DFT results

PbGe$_{2}$Si$_{3}$N$_{8}$ [Pm] / MACE-MPA-0 (machine-learned potential) / lowest zone-centre optic mode frequency (negative when imaginary) 52.09 cm⁻¹
VNi$_{7}$ [I4/mmm] / SevenNet-l3i5 (machine-learned potential) / lowest zone-centre optic mode frequency (negative when imaginary) 140.4 cm⁻¹